PBEsol on HSE06 geometries predicts that the magnesium-silicon pair (MgSi–SiN) in β-silicon nitride (charge 0, spin 1/2, on the N site with 3 Si at a mean 1.73 Å, about Cs symmetry, nucleus: Si with 3 N at 1.87 to 1.99 Å, part of the defect, 4.6 Å from the atom with the most spin) (remark: the isotropic part lacks core polarization) has an isotropic ²⁹Si hyperfine coupling a of -0.35 MHz and an axial ²⁹Si hyperfine coupling b (A∥ = a + 2b) of 0.19 MHz.

PBEsol on HSE06 geometries gives the magnesium-lithium pair (Mg(Si)–Li(i)) in alpha-quartz silica (P3221, No. 154) (charge +1, spin 1, about C2 symmetry, nucleus: Si with 4 O at 1.60 to 1.63 Å, 3.69 Å from the atom with the most spin, mean of 2 alike) (remark: the ground state is unsure; the isotropic part lacks core polarization) an isotropic ²⁹Si hyperfine coupling a of 2.43 MHz and an axial ²⁹Si hyperfine coupling b (A∥ = a + 2b) of -0.20 MHz.

r2SCAN on HSE06 geometries predicts that Si on Hf's site next to Si on Hf's site in HfSiO4 (I41/amd) (charge +2, spin 1, about C1 symmetry, nucleus: Si with 4 O at 1.60 to 1.70 Å, 1.7 Å from the atom with the most spin) (remark: the isotropic part lacks core polarization) has an isotropic ²⁹Si hyperfine coupling a of 17.3 MHz and an axial ²⁹Si hyperfine coupling b (A∥ = a + 2b) of -0.40 MHz.

r2SCAN on HSE06 geometries gives vanadium (V, which isn't a vacancy) on Si's site next to interstitial H in 4H-SiC (P63mc) (4H polytype, charge -2, spin 1, on the quasi-cubic site of Si, about Cs symmetry, nucleus: Si with 4 C at 1.82 to 1.90 Å, 3.11 Å from the atom with the most spin, mean of 2 alike) (remark: the isotropic part lacks core polarization) an isotropic ²⁹Si hyperfine coupling a of -20.4 MHz and an axial ²⁹Si hyperfine coupling b (A∥ = a + 2b) of -0.96 MHz.

PBEsol on HSE06 geometries predicts that a silver-for-silicon substitution (AgSi) in zinc-blende SiGe (an ordered alloy, charge -1, spin 1, about C3v symmetry, nucleus: Si with 4 Ge at 2.37 to 2.41 Å, 3.9 Å from the atom with the most spin, mean of 3 alike) (remark: the ground state is unsure; the isotropic part lacks core polarization) has an isotropic ²⁹Si hyperfine coupling a of -4.78 MHz and an axial ²⁹Si hyperfine coupling b (A∥ = a + 2b) of -1.11 MHz.

DD-PBE0 on HSE06 geometries gives Ge on Si's site next to Se on Si's site in diamond cubic Si (Fd-3m) (charge +1, spin 1/2, about C3v symmetry, nucleus: Si with 4 Si at 2.35 to 2.36 Å, 5.78 Å from the atom with the most spin, mean of 3 alike) (remark: probably depends on the cell's size; the isotropic part lacks core polarization) an isotropic ²⁹Si hyperfine coupling a of -16.0 MHz and an axial ²⁹Si hyperfine coupling b (A∥ = a + 2b) of -0.53 MHz.

HSE06 gives F on O's site next to N on O's site in Si2N2O (Cmc21) (charge +1, spin 1/2, about Cs symmetry, nucleus: Si with 3 N at 1.68 Å and 1 F at 1.78 Å, 3.17 Å from the atom with the most spin, mean of 2 alike) (remark: the isotropic part lacks core polarization) an isotropic ²⁹Si hyperfine coupling a of 1.72 MHz and an axial ²⁹Si hyperfine coupling b (A∥ = a + 2b) of -0.38 MHz.

r2SCAN on HSE06 geometries gives the silicon-vacancy pair (SiLa–VO) in A-lanthanum oxide (charge 0, spin 1/2, on the O site with 4 La at a mean 2.39 Å, about Cs symmetry, nucleus: Si with 3 O at 1.71 to 1.74 Å, part of the defect, 3.96 Å from the atom with the most spin) (remark: this charge is never the stable one; the isotropic part lacks core polarization) an isotropic ²⁹Si hyperfine coupling a of -40.9 MHz and an axial ²⁹Si hyperfine coupling b (A∥ = a + 2b) of -2.04 MHz.

r2SCAN on HSE06 geometries predicts that an oxygen vacancy (VO) in zirconium silicate (I41/amd, No. 141) (charge +1, spin 1/2, about Cs symmetry, nucleus: Si with 3 O at 1.61 Å, with the most spin) (remark: this charge is never the stable one; the isotropic part lacks core polarization) has an isotropic ²⁹Si hyperfine coupling a of -514 MHz and an axial ²⁹Si hyperfine coupling b (A∥ = a + 2b) of -40.5 MHz.

PBEsol on HSE06 geometries gives the silicon-silicon pair (SiGa–SiGa) in gallium phosphide (charge +1, spin 1/2, about C2v symmetry, nucleus: Si with 4 P at 2.28 to 2.31 Å, part of the defect and with the most spin, mean of 2 alike) (remark: the isotropic part lacks core polarization) an isotropic ²⁹Si hyperfine coupling a of -270 MHz and an axial ²⁹Si hyperfine coupling b (A∥ = a + 2b) of -9.47 MHz.